Formula	Symmetry	Case	Functional	Electron affinity χ [eV]
Bi2S2Se	Immm, orthorhombic	(010) surface plane, 13.8-Å-thick slab	HISS	4.18